First-principles data

W substituting for Nb in WC-type NbN (P-6m2) (1 in 18) was studied in PBEsol, where its substitutional energy equals 1.43 eV. An Au substitutional on Zn (site 1 of 2) in CdZn2Te3 (cadmium zinc telluride) (P3m1) (sublattice concentration 1/8) was studied in r2SCAN+rVV10, where its substitutional energy equals 1.58 eV. Within PET-OMat-S (machine-learned potential), Se substituting for S (site 2 of 5) in a sheet of Hf2Zr3S10 (1 in 20) is found to have a substitutional energy of 0.33 eV. Within PBE, a Se substitutional on As (site 2 of 4) in GaAl4PAs4 (R3m) (sublattice concentration 1/16) (remark: doubtful) is found to have a substitutional energy of 0.41 eV.